DFT results

We ran r2SCAN+U+rVV10 on VBrF2 (C2/m) and found that its computed difference between the minimum direct gap and the fundamental band gap of the freestanding monolayer is 0.00 eV, its depth of the highest occupied state below the vacuum level in an isolated layer is 6.85 eV, its ΔE_vac across an isolated layer is 0.00 eV, its computed band gap increase from bulk to freestanding monolayer is 0.10 eV and its net magnetic moment per unit area of a freestanding monolayer is 0 μB per nm².
When In2Se3 (P63mc) is calculated with optB86b-vdW, the computed difference between the minimum direct gap and the fundamental band gap of the freestanding monolayer is 0.23 eV, the depth of the highest occupied state below the vacuum level in an isolated layer is 6.29 eV, the ΔE_vac across an isolated layer is 0.00 eV, the computed band gap increase from bulk to freestanding monolayer is 0.31 eV and the net magnetic moment per unit area of a freestanding monolayer is 0 μB per nm².